Task: estimate the result of a mean-field microkinetic model on optB88-vdW//rev-vdW-DF2 (worse than guessing on published processes) for thermal ALD of Cu on Cu(111) from [Cu(iPr-amd)]2, then O2, then H2 (doses: 10 Pa for 2 s then 100 Pa for 10 s then 100 Pa for 10 s, with 5 s purges, iPr-amd: N,N'-diisopropylacetamidinate) (remark: this model missed its lab check; the precursor already loosens a ligand as it lands; the model has no sink for the precursor's carbon, so any that stays limits growth; saturation is unsure, as dense layers rebuild the surface; no growth of Cu, with solid CuO favoured; that may be false, as this functional puts deposition too far uphill).
Answer: net Cu deposition per ALD cycle at 100 °C 0.00 atoms/nm²